formula; space group; functional; volume [Å³/atom]
YGaI; P-3m1; r²SCAN+rVV10; 28.6
YBiF6; Amm2; r2SCAN; 12.7
Cd3SiO5 (cadmium oxyorthosilicate); P-43m; HSE06; 13.0
RuCuGa2; P4/mmm; r2SCAN; 13.4
CuSe2Cl; P2_1/c; r²SCAN+D4; 23.6
Ba2GaBi; Amm2; r2SCAN; 38.7
HgNbS2; P-6m2; r2SCAN; 22.1
RuBi4I2; I4/m; rev-vdW-DF2; 34.4